{"formula": "an intermediate of the gas-phase ligand exchange NiCp(NO) + AlCl3 → NiCl(NO) + AlCpCl2", "case": "singlet, with both the old and the new bonds", "xc": "PW6B95-D3(BJ)//ωB97X-D3(BJ)", "remark": "not checked against measurements; spin-contaminated", "enthalpy change from the free reactants at 298 K [kJ mol⁻¹]": -42.2}
{"formula": "MoCl₅ + 5/3 Al(CH₃)₃ → Mo + 5/3 AlCl₃ + 5/2 C₂H₆ (solid Mo, all other species gaseous)", "xc": "CCSD(T) with measured sublimation enthalpies", "heat of reaction at 298 K (ΔH) [eV]": -7.48}
{"formula": "MoOCl adsorbed on Si-terminated Mo3Si(110) precovered with 11.8 O per nm²", "case": "1.35 nm² cell", "xc": "r²SCAN+rVV10//rev-vdW-DF2", "remark": "the same calculation in rev-vdW-DF2 missed its lab check on clean surfaces; the surface itself rearranges; the layer rearranges into a higher form than its reference, and a lower one may exist; the layer has a lower arrangement that the search missed", "chemisorption or physisorption energy (negative if bound) [eV]": -4.98, "change in E_ads with respect to the pristine surface (positive = less strongly bound) [eV]": 0.12}
{"formula": "(001)-oriented anatase TiO₂ after surface hydroxylation (4.7 × 10¹⁴ terminal OH groups/cm²)", "case": "C atom (in C4H8O; bonded to 3 H and C) of reacted butanal (turned into C4H9O2 (with OH from the slab, on Ti)), coverage 0.78 per nm²", "xc": "PBEsol ΔSCF on r²SCAN+rVV10 geometries", "remark": "the real surface's full reconstruction is left out; other products may be lower", "C 1s BE (vs. E_vac of the adsorbate-free surface, one-point calibration to experiment) [eV]": 289.95}
{"formula": "CdS", "sg": "F-43m", "case": "decohesion between adjacent (110) planes, cut between atomic planes 2.08 Å apart, with Cd and S outermost on both sides", "xc": "r²SCAN+rVV10 on r²SCAN geometries", "remark": "not checked against measurements", "relaxed work of separation W_sep in the 1×1 surface cell (both surfaces combined) [J/m^2]": 1.161, "ideal work of separation W_sep to create two unrelaxed surfaces [J/m^2]": 1.691, "σ_max of the rigid traction–separation curve (estimated at the r²SCAN peak position) [GPa]": 10.6}
{"formula": "Ir(CH₂CHCH₂)₂ + O → Ir(CH₂CHCH₂) + CH₂CH(CH₂)O reaction with all species adsorbed on Ir(111)", "xc": "optB88-vdW//rev-vdW-DF2", "remark": "the same calculation in rev-vdW-DF2 missed its lab check; the saddle is only one stage's, and another may be higher; a lower path, on which other bonds change too, may exist; the barrier may be far too high, as the path may not begin at the reactant's lowest pose; DFT didn't follow the whole path", "E_act vs. separately adsorbed reactants [eV]": 1.69}
{"formula": "(001) surface of SnF₄", "case": "reaction Sn(PEt3)* + PEt3(g) → Sn(PEt3)2* at a top Sn atom (originally bonded to 6 F), 1.65 nm² cell", "xc": "r²SCAN+rVV10", "remark": "not checked against measurements; a state may be metastable", "reaction energy ΔE for taking up the ligand [eV]": 0.31}
{"formula": "wurtzite GaN", "sg": "P63mc", "case": "Tc on Ga's site, charge +1, spin 1/2, about Cs symmetry, nucleus: Ga with 4 N at 1.94 to 1.97 Å, 3.28 Å from the atom with the most spin, mean of 2 alike", "xc": "HSE06", "nuclear quadrupole coupling constant (NQCC) of gallium-69 [MHz]": 6.92, "nuclear quadrupole coupling asymmetry η": 0.45, "net spin within the atom's Voronoi cell [electrons]": 0.002, "net p-electron spin within the atom's projector augmented-wave sphere [electrons]": 0.002, "integrated d spin density inside the atomic PAW sphere [electrons]": 0.001}
{"formula": "corundum (Al₂O₃)", "case": "C–Ca complex (CO–CaAl), charge 0, spin 1/2, about C1 symmetry, nucleus: Ca with 5 O at 2.10 to 2.48 Å and 1 C at 2.31 Å, part of the defect, 2.31 Å from the atom with the most spin", "xc": "PBEsol on HSE06 geometries", "remark": "this charge is never the stable one; the isotropic part lacks core polarization", "isotropic ⁴³Ca hyperfine coupling a [MHz]": 1.55, "anisotropic ⁴³Ca hyperfine constant b (A∥ = a + 2b) [MHz]": -0.89}
{"formula": "adsorbate-free Ag(111)", "case": "reaction AlMe3 → AlMe2* + Me* (dissociative adsorption), 1.15 nm² cell", "xc": "rev-vdW-DF2//r²SCAN+rVV10", "remark": "not checked against measurements", "adsorption energy before reaction (negative if bound) [eV]": -0.62, "reaction energy relative to the separated reactants [eV]": 0.08}
{"formula": "polar orthorhombic (Pca21) ZrO₂ with Y on 6.25% of the cation sites and Cl on 3.12% of the anion sites", "case": "stress-free, one quasi-random Zr30Y2O62Cl2 cell, single domain, axis 1 the long one and 3 along the polarization as counted from fluorite", "xc": "HSE06", "remark": "not checked against measurements", "C44 [GPa]": 81, "C55 [GPa]": 74, "C66 [GPa]": 109}
{"formula": "baddeleyite-type HfO₂", "case": "Nb–Sr complex (NbHf–SrHf), charge -1", "xc": "r²SCAN", "Hf Bader charge (mean of 2 atoms, 4.5 Å from defect centre) [e]": 2.65}
{"formula": "beta-Si₃N₄", "sg": "P6₃/m", "case": "Ti–vacancy complex (TiSi–VN), on the N site with 3 Si neighbours at a mean 1.74 Å, net spin 1 μB at charge -2 and 2 μB at charge -3", "xc": "DD-r²SCAN", "remark": "the spin is unsure", "ε(3-/2-) − E_v [eV]": 6.10, "E_c − ε(3-/2-) [eV]": 0.85}
{"formula": "(101)-oriented alpha-cristobalite SiO₂ with a silanol number of 4.9 OH/nm2 (all single silanols)", "case": "reaction O-GaMe2* + glycol → O-GaMe(OCH2CH2OH)* + CH4 (co-reactant's ligand exchange; following O-H* + GaMe3 → O-GaMe2* + CH4; the grafted Ga is bonded to one O and one OH of the surface), 1.63 nm² cell", "xc": "HSE06-D3(BJ)//r²SCAN+rVV10 with a CCSD(T) cluster correction", "remark": "r2SCAN+rVV10 missed its lab check on barriers", "E_act (adsorbed reactants → TS) [eV]": 1.55, "E(TS) − E(separated reactants) [eV]": 0.32, "reverse activation energy relative to the adsorbed products [eV]": 1.37}
{"formula": "[Cd(C₆H₆O₇)(H₂O)₃](aq)", "case": "distorted octahedral, singlet, ligand bound by 1 alcohol OH and 2 carboxyl O, protonated at carboxyl O and coordinated alcohol O; ligand, in any protonation state: citrate", "xc": "ωB97M-V/SMD//B3LYP-D4 with no outer waters", "IAO charge on Cd [e]": 1.59, "summed intrinsic-atomic-orbital charge over the citrate ligand [e]": -1.79, "mean IAO partial charge on the H₂O ligands [e]": 0.07, "IAO partial charge of the most positively charged hydrogen atom [e]": 0.435}
{"formula": "AlRu", "sg": "Pm-3m", "case": "randomly distributed Al vacancies, 11.8 per 100 lattice sites, or 24% of the Al sites, begun with parallel moments, atoms at rest, averaged over directions, two spin channels in parallel", "xc": "PBEsol + Kubo-Greenwood", "remark": "spin mixing could raise it; relaxed without spin", "ρ_0 [μΩ·cm]": 75.5, "residual resistivity per unit defect concentration [μΩ cm per % of sites]": 6.4}